formula, symmetry, theory, volume [Å³/atom]
cubic Ti3InB, Pm-3m, optB88-vdW, 16